vdW-DF-C09 gives CdNbPt$_2$ (No. 123) a V/N of 16.4 Å³/atom.
DFT (PBEsol) predicts that Cu$_2$GaAlSe$_3$S (No. 1) has a directional harmonic mean hole mass ⟨1/m$_h$*⟩⁻¹ of 0.278 m0, a shear modulus (VRH average) of 31.79 GPa, a VRH Young's modulus of 83.70 GPa, a highest Γ-point phonon frequency of the simulation cell of 404.7 cm-1, an E$_{mix}$ (ref. Cu$_2$GaAlSe$_4$ and Cu$_2$GaAlS$_4$, both I$\bar{4}$) of 3.489 meV atom⁻¹ and a Hill-averaged Poisson ratio of 0.316.
DFT (PBEsol) predicts that In$_2$GaNAs$_2$ (No. 156) has an elastic tensor component C$_{33}$ of 150.0 GPa, an elastic tensor component C$_{44}$ of 25.31 GPa, a Hill-averaged Poisson ratio of 0.319, an empirical-model Hv of 4.546 GPa, a longitudinal wave velocity of the polycrystalline aggregate of 4.382 km/s and a transverse acoustic velocity v$_T$ in polycrystalline form of 2.259 km/s.
hybrid DFT (HSE06) predicts that wurtzite InP (P63mc) (+1.5% shear strain between [11-20] and [0001]) has a minimum optical phonon frequency ω$_{min}$ at the Γ point (imaginary modes negative) of 55.93 cm-1.
DFT (PBEsol) predicts that ScRhCu$_2$ (No. 123) has an elastic tensor component C$_{13}$ of 115.4 GPa, an elastic tensor component C$_{33}$ of 225.6 GPa, an elastic tensor component C$_{44}$ of 96.60 GPa, a Hill-averaged Poisson ratio of 0.314, a longitudinal wave velocity of the polycrystalline aggregate of 5.407 km/s and a transverse acoustic velocity v$_T$ in polycrystalline form of 2.818 km/s.
DFT (r2SCAN) predicts that RbK3N4F2 (Cm) has a ΔE$_f$ of -1.24 eV/atom.
optB88-vdW predicts that Hf$_2$ZrRh (No. 123) (-0.8% [110] uniaxial strain) has a V/N of 19.7 Å³/atom.
PET-OMat-S+D3(BJ) (machine-learned potential) predicts that Ta$_3$VO$_{10}$ (No. 1) has a shear modulus (VRH average) of 71.34 GPa, a VRH Young's modulus of 179.9 GPa, a highest Γ-point phonon frequency of the simulation cell of 932.8 cm-1, an E$_{mix}$ (ref. Ta$_2$O$_5$ and V$_2$O$_5$, both C2/c) of 12.24 meV atom⁻¹, a Hill-averaged Poisson ratio of 0.261 and a longitudinal wave velocity of the polycrystalline aggregate of 5.366 km/s.
hybrid DFT (HSE06) gives Y$_2$C$_3$N$_6$ (No. 12) (biaxially strained by -3% in the (001) plane) a first-shell C bond distance (max.) of 1.238 Å and a (001) out-of-plane strain of 1.107 %.
rVV10 predicts that MnZnSe$_2$ (No. 115) (remark: not the ground state; without LO-TO splitting) has a highest Γ-point phonon frequency of 219 cm-1.
PET-MAD-S 1.6 (machine-learned potential) predicts that CaMgZn$_2$Cd (No. 119) (remark: without LO-TO splitting) has a highest Γ-point phonon frequency of 229 cm-1.
DFT (r2SCAN) predicts that LuNbSe$_4$ (No. 13) has a computed energy band gap of 0.46 eV.
DFT (PBEsol) gives Mg$_2$SSe (No. 122) (biaxially strained by -1% in the (001) plane) a V/N of 24.1 Å³/atom.
hybrid DFT (HSE06) predicts that Pd$_3$B$_2$ (No. 167) has a mean density of states in a window of roughly ±0.2 eV centred on E$_F$ of 0.131 states/eV per atom.
PET-OMat-S (machine-learned potential) gives MgZn$_3$S$_4$ (No. 156) an average κ$_L$ at room temperature of 14.94 W/(m·K), a κ$_{lat}$ ⊥ c at room temperature of 16.88 W/(m·K), a c-axis lattice thermal conductivity at room temperature of 11.06 W/(m·K) and an average κ$_L$ at room temperature (isotopically pure) of 15.51 W/(m·K).
DFT (PBEsol) predicts that Au$_3$AsTe$_4$ (No. 121) (biaxially strained by +2.25% in the (001) plane) has a mean density of states in a window of roughly ±0.2 eV centred on E$_F$ of 0.457 states/eV per atom, a strain energy E$_s$ of 3.284 meV atom⁻¹ and a ⟨σ$_∥$⟩ (tension positive) of 0.787 GPa.